First-principles data

crystal & system & theory & remark & result \\
\hline
gaseous LaCl2I & - & PBE0-D3(BJ) & - & La-Cl bond length (central atom to ligand) 2.563 Å; La-I bond length (central atom to ligand) 2.970 Å; intrinsic atomic orbital partial charge on the central lanthanum 1.13 e; net Bader charge on the La center 2.05 e \\
gaseous LaCl2Br & - & PBE0-D3(BJ) & - & La-Cl bond length (central atom to ligand) 2.569 Å; La-Br bond length (central atom to ligand) 2.735 Å; intrinsic atomic orbital partial charge on the central lanthanum 1.17 e; net Bader charge on the La center 2.08 e \\
gaseous LaCl2(SH) & name: dichloro(sulfanyl)lanthanum & ωB97X-D3(BJ) & - & center–ligand internuclear distance R(La–Cl) 2.600 Å; R_La–S 2.677 Å; ∠Cl–La–Cl 124 °; narrowest Cl–La–S angle 116 °; max. bond angle Cl-La-S 119 ° \\
gaseous LaCl2(NHMe)⁻ & doublet, anion of: dichloro(methylamido)lanthanum & ωB97X-D3(BJ) & - & center–ligand internuclear distance R(La–Cl) 2.690 Å; R_La–N 2.300 Å; ∠Cl–La–Cl 118 °; narrowest Cl–La–N angle 108 °; max. bond angle Cl-La-N 110 ° \\
gaseous LaCl & - & PBE0-D3(BJ) & a ground state's spin is unsure & La-Cl bond length (central atom to ligand) 2.512 Å; intrinsic atomic orbital partial charge on the central lanthanum 0.31 e; net Bader charge on the La center 0.70 e \\
gaseous LaCl2(SH)⁻ & doublet, anion of: dichloro(sulfanyl)lanthanum & ωB97X-D3(BJ) & - & center–ligand internuclear distance R(La–Cl) 2.671 Å; R_La–S 2.755 Å; ∠Cl–La–Cl 119 °; narrowest Cl–La–S angle 110 °; max. bond angle Cl-La-S 116 ° \\
gaseous LaCl3(NCMe) & NCMe: acetonitrile & PBE0-D3(BJ) & - & La-Cl bond length (central atom to ligand) 2.598 Å; La-N bond length (central atom to ligand) 2.624 Å; intrinsic atomic orbital partial charge on the central lanthanum 1.12 e; net Bader charge on the La center 2.12 e \\
gaseous LaCl3(OMe2) & - & PBE0-D3(BJ) & - & La-Cl bond length (central atom to ligand) 2.605 Å; La-O bond length (central atom to ligand) 2.475 Å; intrinsic atomic orbital partial charge on the central lanthanum 1.14 e; net Bader charge on the La center 2.12 e \\